Simulation summary

r2SCAN+rVV10 predicts that CdBr₂·2H₂O (space group C2/m, monoclinic) has an electrons per atom (filled shells, Cd 4d) of 10, a band centre from the valence band top (filled shells, Cd 4d) of -6.74 eV, an electrons per atom (filled shells, O 2p) of 5.1, a band centre from the valence band top (filled shells, O 2p) of -4.38 eV, an electrons per atom (filled shells, H 1s) of 0.4 and a band centre from the valence band top (filled shells, H 1s) of -7.31 eV.
r2SCAN+rVV10 gives CsGeClF₂ (space group P2₁/m, monoclinic) an electrons per atom (filled shells, Cl 3p) of 5.5, a band centre from the valence band top (filled shells, Cl 3p) of -2.26 eV, an electrons per atom (filled shells, F 2p) of 5.6 and a band centre from the valence band top (filled shells, F 2p) of -4.13 eV.
r2SCAN+U+rVV10 gives FrFeI₃ (space group C2/c, monoclinic) an electrons per atom (filled shells, Fe 3d) of 6.3, a band centre from the valence band top (filled shells, Fe 3d) of -3.88 eV, an electrons per atom (filled shells, I 5p) of 5.6 and a band centre from the valence band top (filled shells, I 5p) of -1.47 eV.
DFT-r2SCAN predicts that Ca₂Pd₃In₅ (space group Cmc2₁, orthorhombic) has an electrons per atom (filled shells, Pd 4d) of 9.4, a band centre from the Fermi level (filled shells, Pd 4d) of -3.16 eV, an electrons per atom (filled shells, In 5s) of 1.2, a band centre from the Fermi level (filled shells, In 5s) of -5.56 eV, an electrons per atom (filled shells, In 5p) of 2.2 and a band centre from the Fermi level (filled shells, In 5p) of -2.73 eV.
r2SCAN+rVV10 gives C₁₂H₃₄Cl₂N₂O₂ (space group P1̄, triclinic) an electrons per atom (filled shells, N 2p) of 2.5, a band centre from the valence band top (filled shells, N 2p) of -5.66 eV, an electrons per atom (filled shells, Cl 3p) of 5.7 and a band centre from the valence band top (filled shells, Cl 3p) of -0.16 eV.
r2SCAN+rVV10 gives Na4SrSi2Te6 (space group C2) an electrons per atom (filled shells, Si 3p) of 2.5, an electrons per atom (filled shells, Te 5s) of 1.8, a band centre from the valence band top (filled shells, Te 5s) of -10.06 eV, an electrons per atom (filled shells, Te 5p) of 4.8 and a band centre from the valence band top (filled shells, Te 5p) of -1.38 eV.
r2SCAN+U gives CoPa₂SnO₈ (space group Cmmm, orthorhombic) an electrons per atom (filled shells, Sn 5s) of 0.7, a band centre from the valence band top (filled shells, Sn 5s) of -6.60 eV, an electrons per atom (filled shells, Sn 5p) of 0.8, a band centre from the valence band top (filled shells, Sn 5p) of -4.03 eV, an electrons per atom (filled shells, O 2p) of 4.7 and a band centre from the valence band top (filled shells, O 2p) of -2.34 eV.
DFT-r2SCAN predicts that Mg2GaAl2 (space group Cmmm) has an electrons per atom (filled shells, Ga 4s) of 1.4, a band centre from the Fermi level (filled shells, Ga 4s) of -5.86 eV, an electrons per atom (filled shells, Ga 4p) of 2.7, a band centre from the Fermi level (filled shells, Ga 4p) of -3.16 eV, an electrons per atom (filled shells, Al 3p) of 2.6 and a band centre from the Fermi level (filled shells, Al 3p) of -3.60 eV.
DFT-r2SCAN gives UFe₂P₂ (space group I4/mmm, tetragonal) an electrons per atom (filled shells, U 6d) of 3.0, an electrons per atom (filled shells, U 5f) of 3.0, a band centre from the Fermi level (filled shells, U 5f) of -1.04 eV, an electrons per atom (filled shells, Fe 3d) of 6.9, a band centre from the Fermi level (filled shells, Fe 3d) of -2.34 eV and an electrons per atom (filled shells, P 3p) of 3.5.
DFT-r2SCAN gives SrLaIr2Ga2 (space group P-3m1) an electrons per atom (filled shells, La 5d) of 2.1, a band centre from the Fermi level (filled shells, La 5d) of -2.72 eV, an electrons per atom (filled shells, La 4f) of 0.2, a band centre from the Fermi level (filled shells, La 4f) of -1.88 eV, an electrons per atom (filled shells, Ir 5d) of 8.2 and a band centre from the Fermi level (filled shells, Ir 5d) of -2.33 eV.
DFT-r2SCAN predicts that mazorite (tribarium phosphate) has an electrons per atom (filled shells, Ba 5p) of 5.9, a band centre from the valence band top (filled shells, Ba 5p) of -10.34 eV, an electrons per atom (filled shells, P 3p) of 1.0, a band centre from the valence band top (filled shells, P 3p) of -4.51 eV, an electrons per atom (filled shells, O 2p) of 5.2 and a band centre from the valence band top (filled shells, O 2p) of -2.24 eV.
r2SCAN+rVV10 gives BaPb₄S₅ (space group Immm, orthorhombic) an electrons per atom (filled shells, Ba 5p) of 6.0, a band centre from the valence band top (filled shells, Ba 5p) of -12.44 eV, an electrons per atom (filled shells, Pb 6s) of 1.9, a band centre from the valence band top (filled shells, Pb 6s) of -7.15 eV, an electrons per atom (filled shells, Pb 6p) of 1.5 and an electrons per atom (filled shells, S 3p) of 4.8.
DFT-r2SCAN gives V₃Te (space group Pm3̄n, cubic) an electrons per atom (filled shells, V 3d) of 4.2, a band centre from the Fermi level (filled shells, V 3d) of -1.85 eV, an electrons per atom (filled shells, Te 5s) of 1.5, a band centre from the Fermi level (filled shells, Te 5s) of -13.97 eV, an electrons per atom (filled shells, Te 5p) of 4.1 and a band centre from the Fermi level (filled shells, Te 5p) of -6.14 eV.
DFT-r2SCAN gives Mg₂Au₄ZnGe (space group R3̄m, rhombohedral) an electrons per atom (filled shells, Au 5d) of 9.8, a band centre from the Fermi level (filled shells, Au 5d) of -5.09 eV, an electrons per atom (filled shells, Zn 3d) of 10, a band centre from the Fermi level (filled shells, Zn 3d) of -7.80 eV, an electrons per atom (filled shells, Ge 4s) of 1.8 and a band centre from the Fermi level (filled shells, Ge 4s) of -8.31 eV.
DFT-r2SCAN predicts that VCuSb (space group I4/mmm, tetragonal) has an electrons per atom (filled shells, Sb 5p) of 3.8 and a band centre from the Fermi level (filled shells, Sb 5p) of -3.66 eV.
DFT-r2SCAN predicts that LaBi₂O₄Br (space group P4/mmm, tetragonal) has an electrons per atom (filled shells, La 5d) of 1.1, a band centre from the valence band top (filled shells, La 5d) of -2.61 eV, an electrons per atom (filled shells, La 4f) of 0.2, a band centre from the valence band top (filled shells, La 4f) of -1.39 eV, an electrons per atom (filled shells, Bi 6s) of 1.7 and a band centre from the valence band top (filled shells, Bi 6s) of -8.31 eV.
DFT-r2SCAN predicts that La₂Rh₃GaSi₄ (space group P4̄m2, tetragonal) has an electrons per atom (filled shells, La 5d) of 2.2, a band centre from the Fermi level (filled shells, La 5d) of -2.70 eV, an electrons per atom (filled shells, La 4f) of 0.2, a band centre from the Fermi level (filled shells, La 4f) of -1.87 eV, an electrons per atom (filled shells, Rh 4d) of 8.4 and a band centre from the Fermi level (filled shells, Rh 4d) of -2.79 eV.
DFT-r2SCAN predicts that Au₃In₂Sb₂ (space group C2/m, monoclinic) has an electrons per atom (filled shells, Au 5d) of 9.6, a band centre from the Fermi level (filled shells, Au 5d) of -5.17 eV, an electrons per atom (filled shells, In 5s) of 1.5, a band centre from the Fermi level (filled shells, In 5s) of -5.18 eV, an electrons per atom (filled shells, In 5p) of 1.9 and a band centre from the Fermi level (filled shells, In 5p) of -3.76 eV.
r2SCAN+rVV10 gives C8H5FeNO2S (space group P-1) an electrons per atom (filled shells, C 2p) of 2.6, a band centre from the valence band top (filled shells, C 2p) of -5.15 eV, an electrons per atom (filled shells, O 2p) of 4.4, a band centre from the valence band top (filled shells, O 2p) of -6.41 eV, an electrons per atom (filled shells, S 3p) of 4.2 and a band centre from the valence band top (filled shells, S 3p) of -2.74 eV.
r2SCAN+rVV10 predicts that C₁₆H₁₅FN₂O₄ (space group P1̄, triclinic) has an electrons per atom (filled shells, N 2p) of 3.8, a band centre from the valence band top (filled shells, N 2p) of -4.75 eV, an electrons per atom (filled shells, F 2p) of 5.3 and a band centre from the valence band top (filled shells, F 2p) of -6.00 eV.
r2SCAN+U predicts that AgCo(SeO₃)₂ (space group Pna2₁, orthorhombic) has an electrons per atom (filled shells, O 2p) of 4.9 and a band centre from the valence band top (filled shells, O 2p) of -3.61 eV.
DFT-r2SCAN predicts that LaAlTeO6 (space group P-31c) has an electrons per atom (filled shells, La 5d) of 1.0, a band centre from the valence band top (filled shells, La 5d) of -2.43 eV, an electrons per atom (filled shells, La 4f) of 0.2, a band centre from the valence band top (filled shells, La 4f) of -1.27 eV, an electrons per atom (filled shells, Al 3p) of 0.6 and a band centre from the valence band top (filled shells, Al 3p) of -3.22 eV.
r2SCAN+rVV10 predicts that Cs2TcBr5F (space group I4mm) has an electrons per atom (filled shells, F 2p) of 5.6 and a band centre from the valence band top (filled shells, F 2p) of -3.65 eV.
r2SCAN+U+rVV10 gives RbCr₂F₁₂ (space group P1, triclinic) an electrons per atom (filled shells, Rb 4p) of 6.0, a band centre from the Fermi level (filled shells, Rb 4p) of -7.36 eV, an electrons per atom (filled shells, Cr 3d) of 3.6, a band centre from the Fermi level (filled shells, Cr 3d) of -5.24 eV, an electrons per atom (filled shells, F 2p) of 5.4 and a band centre from the Fermi level (filled shells, F 2p) of -3.24 eV.
DFT-r2SCAN predicts that Pt₁₂ZnIn₃ (space group P4/mmm, tetragonal) has an electrons per atom (filled shells, Pt 5d) of 9.0, a band centre from the Fermi level (filled shells, Pt 5d) of -3.17 eV, an electrons per atom (filled shells, Zn 3d) of 10, a band centre from the Fermi level (filled shells, Zn 3d) of -7.03 eV, an electrons per atom (filled shells, In 5s) of 1.2 and a band centre from the Fermi level (filled shells, In 5s) of -6.44 eV.
DFT-r2SCAN predicts that Y2Ni4GeAs3 (space group P-4m2) has an electrons per atom (filled shells, Y 4d) of 2.2, a band centre from the Fermi level (filled shells, Y 4d) of -3.14 eV, an electrons per atom (filled shells, Ni 3d) of 8.9, a band centre from the Fermi level (filled shells, Ni 3d) of -2.23 eV, an electrons per atom (filled shells, Ge 4s) of 1.5 and a band centre from the Fermi level (filled shells, Ge 4s) of -9.10 eV.
DFT-r2SCAN predicts that La₂Sn₅ (space group Cmmm, orthorhombic) has an electrons per atom (filled shells, La 5d) of 2.3, a band centre from the Fermi level (filled shells, La 5d) of -2.54 eV, an electrons per atom (filled shells, La 4f) of 0.2, a band centre from the Fermi level (filled shells, La 4f) of -1.24 eV, an electrons per atom (filled shells, Sn 5s) of 1.5 and a band centre from the Fermi level (filled shells, Sn 5s) of -7.01 eV.
DFT-r2SCAN predicts that LaCOB (space group Cm, monoclinic) has an electrons per atom (filled shells, La 5d) of 1.1, a band centre from the valence band top (filled shells, La 5d) of -2.23 eV, an electrons per atom (filled shells, La 4f) of 0.2, a band centre from the valence band top (filled shells, La 4f) of -1.20 eV, an electrons per atom (filled shells, B 2p) of 1.1 and a band centre from the valence band top (filled shells, B 2p) of -4.14 eV.
r2SCAN+U gives MgNiCm₂O₆ (space group R3̄, rhombohedral) an electrons per atom (filled shells, O 2p) of 4.9 and a band centre from the valence band top (filled shells, O 2p) of -2.74 eV.
DFT-r2SCAN predicts that SrAg4Sb2 (space group R-3m) has an electrons per atom (filled shells, Ag 4d) of 9.9, a band centre from the Fermi level (filled shells, Ag 4d) of -5.11 eV, an electrons per atom (filled shells, Sb 5s) of 1.7, a band centre from the Fermi level (filled shells, Sb 5s) of -9.81 eV, an electrons per atom (filled shells, Sb 5p) of 4.4 and a band centre from the Fermi level (filled shells, Sb 5p) of -2.92 eV.
r2SCAN+rVV10 gives TlC₆OF₅ (space group P1̄, triclinic) an electrons per atom (filled shells, O 2p) of 4.7, a band centre from the valence band top (filled shells, O 2p) of -3.69 eV, an electrons per atom (filled shells, F 2p) of 5.2 and a band centre from the valence band top (filled shells, F 2p) of -6.87 eV.
DFT-r2SCAN predicts that HfCuAl (space group P6̄m2, hexagonal) has an electrons per atom (filled shells, Hf 5d) of 3.2, a band centre from the Fermi level (filled shells, Hf 5d) of -2.14 eV, an electrons per atom (filled shells, Cu 3d) of 9.6, a band centre from the Fermi level (filled shells, Cu 3d) of -3.43 eV, an electrons per atom (filled shells, Al 3p) of 2.6 and a band centre from the Fermi level (filled shells, Al 3p) of -2.74 eV.